Ni3Ag (Fm-3m, cubic)
functional: DFT (PBE)
remark: without LO-TO splitting
ω_max(Γ): 227 cm⁻¹

Na3Cl2I (P-3m1, trigonal), biaxially strained by +2.4% in the (0001) plane, cell otherwise fixed
functional: PET-MAD-S 1.6 (machine-learned potential)
E_strain: 4.800 meV per atom
mean biaxial stress (tension positive): 1.201 GPa

Al3BN4 (P3m1), at 2 GPa
functional: HSE06@PBE
calculated electronic band gap: 5.97 eV

A15 Nb3Al (Pm-3n, cubic), uniaxial strain ∥ [110]: +1%
functional: PET-OMat-S (machine-learned potential)
atomic volume: 17.8 Å³ per atom